DFT results

KHCl2 in I4/mcm
functional: optB86b-vdW
calculated bandgap energy: 5.57 eV

Ba5Te3SSe in Cm
functional: hybrid DFT (HSE06)
calculated bandgap energy: 2.36 eV

AlZnPSe in R3m, +2.4% biaxial strain in the (0001) plane, other dimensions held
functional: hybrid DFT (HSE06)
calculated bandgap energy: 2.83 eV

RhAgSe2 in R-3m
functional: DFT (LDA)
calculated bandgap energy: 0.00 eV

LaAcK2Se4 in P2/m, on the lattice of K2AcLaS4
functional: DD-r²SCANH
calculated bandgap energy: 3.57 eV

Pd3Ca2As in R-3m
functional: hybrid DFT (HSE06)
calculated bandgap energy: 0.00 eV

Al3Cu2 in P-3m1, +2% uniaxial strain along [11-20]
functional: TM
calculated bandgap energy: 0.00 eV

half-Heusler BiCoZr, +2% uniaxial strain along [110]
functional: HLE17
calculated bandgap energy: 0.75 eV